rhombohedral CdSnSeTe in R3m | SCAN | DOS within ~0.2 eV of EF 0.135 states/eV per atom
WMoN2 in P3m1, at 4 GPa | revPBE | DOS within ~0.2 eV of EF 0.351 states/eV per atom
hexagonal MnS in P6₃/mmc | PBEsol | DOS within ~0.2 eV of EF 0.382 states/eV per atom | average band velocity magnitude at EF 2.567 10⁵ m/s | G_VRH 67.99 GPa | VRH Young's modulus 137.7 GPa | largest single-site spin moment (m_max) 2.837 μB | ν_VRH 0.012 [expt.: MnS (α, Fm-3m): ordered moment = 5 μB (for Mn, 4.2 K)]
orthorhombic TlTiOSe in Pmm2 | r2SCAN | DOS within ~0.2 eV of EF 0.360 states/eV per atom | average band velocity magnitude at EF 4.029 10⁵ m/s | spin polarization ratio near the Fermi energy 46.56 % | largest single-site spin moment (m_max) 0.385 μB
tetragonal Fe₄CoPt₃ in I4/mmm | PBE | DOS within ~0.2 eV of EF 0.832 states/eV per atom | spin polarization ratio near the Fermi energy -60.62 % | largest single-site spin moment (m_max) 2.834 μB
rhombohedral TaBGe₂ in R3m, keeping the VBGe₂ lattice | LDA | DOS within ~0.2 eV of EF 0.486 states/eV per atom | average band velocity magnitude at EF 5.618 10⁵ m/s
Ga2NP in P3m1, +1.2% uniaxial strain along [0001] | WC | DOS within ~0.2 eV of EF 0.090 states/eV per atom
HfAl in P-6m2, -2% uniaxial strain along [1-100] | vdW-DF-cx | DOS within ~0.2 eV of EF 1.029 states/eV per atom | average band velocity magnitude at EF 3.874 10⁵ m/s | ΔE vs. the undeformed cell 0.675 meV/atom | axial stress under uniaxial loading (tensile positive) -0.829 GPa